rev-vdW-DF2 predicts that Rh(MeCp) adsorbed on Rh(100) (remark: a ligand is bound by another atom than usual; an adsorbate's ring lies on the surface, and has nearly left its metal) has a shortest bond from adsorbate Rh to surface Rh of 2.48 Å, a closest C(ads)–Rh(surf) contact of 2.12 Å, a Rh–C bond length in the adsorbate of 2.47 Å and a maximum C-C bond length within the adsorbate of 1.51 Å.